{"compound": "polar orthorhombic (Pca21) HfO2 with Er on 6.25% of the cation sites and compensating vacancies on 1.56% of the O sites", "system": "(111) film at +2% biaxial strain, one quasi-random Hf30Er2O63 cell, uniform polarization reversal with oxygen crossing the cation planes, through Pbcm", "method": "r²SCAN", "remark": "the same calculation in r2SCAN+rVV10 missed its lab check; real films switch at far lower fields", "E_c,int from the path's maximum slope, forward direction [MV/cm]": 20.5, "ideal coercive field from the steepest point of the switching energy profile, backward [MV/cm]": 19.5}
{"compound": "wurtzite AlN with Mg on 25% of the cation sites and Ge on 25% of the cation sites", "system": "stress-free, one quasi-random Al24Mg12Ge12N48 cell, uniform polarization reversal through the layered hexagonal structure", "method": "PBEsol", "remark": "the same calculation in r2SCAN+rVV10 missed its lab check; real films switch at far lower fields", "E_c,int from the path's maximum slope, forward direction [MV/cm]": 29.8, "ideal coercive field from the steepest point of the switching energy profile, backward [MV/cm]": 27.2}
{"compound": "ZrO2 (polar orthorhombic Pca2₁) doped with Be on 3.12% of the cation sublattice and charge-balanced by vacancies on 1.56% of O sites", "system": "(001) film at 0% biaxial strain, one quasi-random Zr31BeO63 cell, uniform polarization reversal through the tetragonal structure", "method": "LDA", "remark": "the same calculation in r2SCAN+rVV10 missed its lab check; real films switch at far lower fields", "E_c,int from the path's maximum slope, forward direction [MV/cm]": 7.4, "ideal coercive field from the steepest point of the switching energy profile, backward [MV/cm]": 14.7}
{"compound": "polar orthorhombic (Pca21) Hf0.5Zr0.5O2 with La on 12.5% of the cation sites and compensating vacancies on 3.12% of the O sites", "system": "(001) film at 0% biaxial strain, one quasi-random Hf14Zr14La4O62 cell, uniform polarization reversal with oxygen crossing the cation planes, through Pbcm", "method": "r²SCAN", "remark": "the same calculation in r2SCAN+rVV10 missed its lab check; includes an atom's hop to another site; real films switch at far lower fields", "E_c,int from the path's maximum slope, forward direction [MV/cm]": 18.4, "ideal coercive field from the steepest point of the switching energy profile, backward [MV/cm]": 32.1}